crystal  system  method  remark  ¹⁷O isotropic hyperfine coupling constant [MHz]  principal value of A(¹⁷O) with the smallest magnitude [MHz]  principal ¹⁷O hyperfine coupling constant of intermediate magnitude [MHz]  ¹⁷O hyperfine principal value (largest in magnitude) [MHz]
low-density amorphous structure of InGaZnO$_4$ at 5.53 grams per cubic centimetre  O atom (neighbours Ga at 1.92 Å (which has 4 O), Zn at 1.98 Å (4 O), In at 2.27 Å (4 O), In at 2.33 Å (6 O); 3.16 Å from the defect) at an O vacancy (charge +1; the missing O was bonded to 1 In, 1 Ga and 1 Zn; nearest metals In at 2.3 Å, Zn at 2.3 Å, Ga at 2.6 Å, Zn at 3.2 Å and Zn at 3.4 Å)  HSE06 on r2SCAN geometries  not checked against measurements; a learned potential made the glass; it may ionize in a larger cell  -80.9  -73.0  -73.2  -96.6